At the r2SCAN ΔSCF on r2SCAN+rVV10 geometries level, a surface Mo atom (bonded to 10 Mo, and to Cl of the adsorbate; level with the adsorbate-free surface's top heavy atom; one of 6 alike) beside reacted SOCl2 (split into S (on Mo), O (on Mo) and 2 × Cl (on Mo)) on bare Mo(110) (coverage 0.89 per nm²) (remark: other products may be lower) shows a binding energy of the Mo 3d5/2 photoemission line (zero at the Fermi level, calibrated using one measured line) of 227.74 eV, a XPS chemical shift of Mo 3d5/2 from the substrate component of -0.16 eV, an initial-state term of ΔEB(Mo 3d5/2) relative to the substrate line of -0.03 eV and a final-state term of ΔEB(Mo 3d5/2) relative to the substrate peak of -0.13 eV.
At the DFT (r2SCAN) level, oxygen interstitial in a-InGaZnO₄ (at a site where it rests at charge 0 as a peroxide ion, with O bonded to Ga at 2.04 Å, Zn at 2.16 Å, In at 2.27 Å, and O bonded to Ga at 2.06 Å, Ga at 2.15 Å, In at 2.42 Å) (remark: a learned potential made the glass; not checked against measurements, and a related check on crystals missed; the RPA puts such levels lower in energy; one site in one model) shows a transition level (0/2-) below Ec of 0.60 eV.
At the r2SCAN on HSE06 geometries level, a vacant silicon site complexed with interstitial lithium in low quartz (silica) (charge -2, spin 1/2, about C1 symmetry, nucleus: O with 2 Si at 1.61 to 1.64 Å, 2.62 Å from the atom with the most spin) (remark: HSE06, which gave the structure, may spread the hole too far) shows a ¹⁷O nuclear quadrupole coupling e²Qq/h of -5.29 MHz and a Voronoi spin population of the atom of 0.015 electrons.
According to B2GP-PLYP-D3(BJ)//ωB97X-D3(BJ), the gas-phase electron–NiCl(OH) collision process yielding the Ni(OH)⁺ fragment ion, a neutral Cl atom and 2 free electrons (remark: not checked against measurements) has a 0 K thermochemical threshold energy of 12.58 eV.
At the PBE0-D3(BJ)//ωB97X-D3(BJ) level, the gas-phase dissociation MoO2Me → MoO2 + CH3 (remark: not checked against measurements) shows a bond dissociation energy (BDE) at 0 K of 2.97 eV.
At the DFT (r2SCAN) level, silver on a lattice site complexed with the vacancy in fcc aluminum (in the lowest form on its migration path) (remark: the same calculation in PBEsol missed its lab check) shows an Ω_rel of -2.9 Å3.
According to DFT (r2SCAN), scandium on a lattice site in diamond cubic silicon (net spin 0 μB at charge +1 and 1 μB at charge 0, in a metastable form at charge 0) (remark: it has rearranged away from the named sites) has a ΔQ (+1/0) of 1.56 amu^½ Å and a maximum displacement of any atom between the q = +1 and q = 0 geometries of 0.18 Å.
At the r2SCAN+rVV10 level, a Ga dangling bond back-bonded to three N atoms near the SiO₂/GaN(11̄00) interface (0.7 Å into the GaN from interface 2, total charge 0, reaction: Ga• + H2 → Ga-H + H) (remark: one path at one site in one model; the end was held apart, and is no minimum; not checked against measurements) shows a reaction energy of 1.20 eV.
At the hybrid DFT (HSE06) level, gallium-site iron complexed with a vacant gallium site in wurtzite gallium nitride (charge -3, spin 5/2, about C1 symmetry, nucleus: Ga with 4 N at 1.85 to 1.99 Å, 3.14 Å from the atom with the most spin) (remark: the isotropic part lacks core polarization) shows a Fermi contact term for ⁶⁹Ga of 19.1 MHz and a ⁶⁹Ga anisotropic hyperfine parameter b (A∥ = a + 2b) of 1.57 MHz.
At the B2GP-PLYP-D3(BJ)//ωB97X-D3(BJ) level, the gas-phase ion-pair formation e⁻ + Mo(cod)(CO)2 → Mo(CO)2⁻ + cod⁺ + e⁻ (cod: 1,5-cyclooctadiene) (remark: not checked against measurements) shows a 0 K thermochemical threshold energy of 10.48 eV.
At the DFT (r2SCAN) level, interstitial In in a-SiN:H with 20 at.% H (charge +2, Fermi level at mid-gap, mean over cells' lowest sites) (remark: not checked against measurements; the glass is a bond-switching model; the guest binds to a flaw of the glass in some cells) shows a solution energy referenced to bulk In of 3.31 eV and an E_sol (ref. free In atom) of 0.91 eV.
According to rev-vdW-DF2, RhCl(PF₃) on Cl-precovered Rh(111) (6.0 Cl/nm²) (1.01 nm² cell) (remark: the layer rearranges into a higher form than its reference, and a lower one may exist; an adsorbed state may be short-lived) has an adsorbate net charge from Bader charge analysis of -0.14 e, an adsorbate-induced work function change of 0.41 eV and a highest-frequency harmonic mode of the adsorbate of 794 cm-1.
According to r2SCAN-D4/SMD//B3LYP-D4 with no outer waters and a literature proton hydration energy, the aqueous equilibrium [FeCl2(H2O)4] ⇌ [FeCl2(OH)(H2O)]⁻ + 2 H2O + H⁺ (remark: the same calculation in ωB97M-V/SMD missed its lab check; the method's mean absolute error on like measurements is 4.0 log units) has a dissociation constant (pKa, 25 °C) of 6.8.
According to ωB97M-V/SMD//B3LYP-D4 with no outer waters, aqueous [Ti(SO4)(H2O)5]²⁺ (pentagonal bipyramidal, singlet, ligand bound by 2 sulfuryl O; ligand, in any protonation state: sulfate) has an E_HOMO of -11.449 eV, an E(LUMO) (may correspond to a diffuse state) of -1.895 eV, an implicit solvation energy of -1138.9 kJ/mol and a molecular dipole moment referenced to the center of mass of 29.98 D.
At the LC-ωPBE-D3(BJ)/SMD//B3LYP-D4 level, the aqueous cleavage of the Si-N bond of SiCl(OH)2-NHSiH3 (a cluster model of nitride with leftover Cl) by F⁻ (3 further explicit waters, etchant at 1 mol/L, associative path) (remark: this method missed its lab check; a lower path may exist; ωB97M-V's Si-N barriers are far below those from measured etch rates) shows an activation free energy at 25 °C (largest rise from the reactants or any earlier minimum) of 77.9 kJ/mol and a per-bond log10 TST rate (rate in s⁻¹) for 1 M etchant at T = 25 °C of -0.8.
According to ωB97M-V//ωB97X-D3(BJ), the gas-phase dissociation MoHF5⁺ (rearranged) → MoHF4⁺ (rearranged) + F (remark: not checked against measurements; spin-contaminated; lacks the spin-orbit correction) has a D(0 K) of 4.64 eV.